SiMe3(OMe) adsorbed on β-Si3N4(0001) with 6.0 F and 6.0 NH per nm², 0.67 intact molecules per nm²; HSE06-D3//r²SCAN+rVV10 (remark: not checked against measurements); energy of adsorption, negative when adsorption is favorable -0.55 eV
acetic acid adsorbed on bare Ta(110), coverage 0.81 per nm², intact; rev-vdW-DF2 (remark: the same calculation in r2SCAN+rVV10 missed its lab check; at best metastable, as a reacted form is lower in r2SCAN+rVV10); energy of adsorption, negative when adsorption is favorable -2.23 eV
acetic acid adsorbed on amorphous HfO2 with 6.7 OH per nm², 0.84 intact molecules per nm²; RPA+rSE@PBEsol//r²SCAN+rVV10 (remark: not checked against measurements; one small patch, and a learned potential made the glass); energy of adsorption, negative when adsorption is favorable -1.29 eV
SiMe4 adsorbed on bare β-Ga2O3(010), 0.73 intact molecules per nm²; HSE06-D3//r²SCAN+rVV10 (remark: not checked against measurements; the surface is metastable, as it has a lower form); energy of adsorption, negative when adsorption is favorable -0.92 eV
SiH2(NEt2)2 adsorbed on amorphous SiO2 with 4.1 Si-CH3 per nm², 0.69 intact molecules per nm²; HSE06-D3//r²SCAN+rVV10 (remark: not checked against measurements; one small patch, and a learned potential made the glass); energy of adsorption, negative when adsorption is favorable -0.85 eV
atomic S adsorbed on hydroxylated anatase TiO2(001), with 4.7 terminal OH per nm², coverage of 0.78 nm⁻²; rev-vdW-DF2//r²SCAN+rVV10 (remark: not checked against measurements; the real surface's reconstruction is left out); energy of adsorption, negative when adsorption is favorable -1.66 eV
Si(nPr)Cl3 adsorbed on amorphous Si2N2O with 1.7 NH2, 3.4 OH and 3.4 NH per nm², coverage 0.85 per nm², intact; rev-vdW-DF2//r²SCAN+rVV10 (remark: not checked against measurements; one small patch, and a learned potential made the glass; the surface is metastable, as it has a lower form); energy of adsorption, negative when adsorption is favorable -0.57 eV
SiHCl3 adsorbed at the (011) face of PtSi with Si termination (axis convention b < a < c); rev-vdW-DF2 (remark: this method missed its lab check); Ead (negative = bound) -0.37 eV; ΔEf (vs. HCl(g), SiH4(g), H2(g)) -2.79 eV